crystal & space group & system & method & result \\
\hline
Au8Al & I4/mmm & (101) surface, 3.6 Å film & PBEsol & mean distance to the nearest neighbour 2.663 Å; distance between the film's outermost nuclei 2.457 Å; shortest distance between two atoms 2.598 Å \\
(001)-oriented MgHf₄N₅ surface & I4/m & 8.9 Å slab & HSE06 & density of states within about 0.2 eV of the Fermi level 0.137 states/eV per atom \\